Simulation summary

According to r²SCAN, GaCrMn (space group Fmm2) has an average volume per atom of 11.8 Å^3/atom.